DFT results

Within r2SCAN, Si: silicon with 1 N and 2 Si added, structure 9c8300 is found to have an E − E_start of -0.48 eV. HfO2: the (−111) surface of monoclinic HfO2 with 2 F and 1 H added, structure 578a79 was studied in PBEsol, where its E − E_start equals -1.76 eV. MoSe2: monolayer MoSe2 with 3 H added and 2 Se removed, structure d9eab8 was studied in PBEsol, where its E − E_start equals -3.24 eV. Within PBEsol, SiO2: α-quartz with 1 B added, and 1 O and 1 Si removed, in charge state −1, structure 17e48a is found to have an E − E_start of -4.06 eV. Within PBEsol, GaN: GaN with 1 C and 1 Mg added, and 2 Ga and 1 N removed, in charge state −2, structure 6503fc is found to have an E − E_start of -1.12 eV. SiC: 4H-SiC with 3 Cl and 1 Si added, in charge state +2, structure 4fd6a9 was studied in PBEsol, where its E − E_start equals -5.51 eV. Within r2SCAN, Al2O3: α-Al2O3 with 1 Hf added, and 1 Al and 2 O removed, in charge state +1, structure d0318a is found to have an E − E_start of 0.03 eV. Within PBEsol, Cu: the Cu(111) surface with 1 Cu, 2 O and 1 S added, structure e35e62 is found to have an E − E_start of -1.02 eV. Within PBEsol, MgO: MgO with 1 B, 1 C and 1 H added, and 1 O removed, in charge state +2, structure fa5d37 is found to have an E − E_start of -2.22 eV. Within r2SCAN, MoS2: monolayer MoS2 with 2 O and 2 H added, and 2 S removed, structure 5e2f5c is found to have an E − E_start of -2.61 eV. Within PBEsol, Ge: the Ge(001) surface with 3 O and 1 P added, structure fdf5ee is found to have an E − E_start of -4.64 eV. C: diamond with 1 N, 2 Si and 1 H added, and 4 C removed, in charge state −1, structure 010ef3 was studied in PBEsol, where its E − E_start equals 0.25 eV. Within PBEsol, InP: InP with 1 Mg, 1 P and 1 Zn added, and 2 In removed, in charge state −1, structure f054fe is found to have an E − E_start of -1.66 eV.